{"compound": "MgZrBi", "space_group": "P4/nmm", "method": "PET-OMat-S (machine-learned potential)", "bulk modulus K [GPa]": 66}
{"compound": "TaWS2Te2", "space_group": "P3m1", "method": "rev-vdW-DF2", "average volume per atom [Å³ per atom]": 21.9}